DFT results

compound & symmetry & method & average Bader volume per Rh atom [Å³] & average Bader volume per Ga atom [Å³] & average Bader volume per As atom [Å³] \\
\hline
Rh4GaAs & Pmc21 & r²SCAN & 15.0 & 10.8 & 12.9 \\